First-principles data

| Formula | Symmetry | System | Theory | Remark | Result |
|---|---|---|---|---|---|
| orthorhombic Ru3Co2NiCu2 | C222, No. 21 | substitutional Pt on the Ru site (next to 4 Co, 4 Cu and 4 Ru), 1-in-12 replacement | r2SCAN meta-GGA | - | density of states within about 0.4 eV of the Fermi level 0.988 states/eV per atom; spin polarisation near the Fermi level -14.62 %; net spin moment of the cell 22.17 μB; largest spin moment on one atom 1.842 μB |
| rhombohedral Zr2V3Ir | R-3m, No. 166 | substitutional Pt on the Ir site, Pt doping level: 25% | HSE06 hybrid DFT | doubtful: the average over energy may be far from the value at the Fermi level itself, and can even change the other way | density of states within about 0.4 eV of the Fermi level 0.471 states/eV per atom |
| CaNiSb2 | P4/nmm | neutral Sb-on-Ni antisite, 32-atom cell, from the pure elements | r2SCAN+rVV10 | - | formation energy 1.9 eV |
| triclinic Cd3Tl2Sb3 | P-1, No. 2 | - | SCAN+rVV10 | - | calculated gap between filled and empty levels 0.026 eV |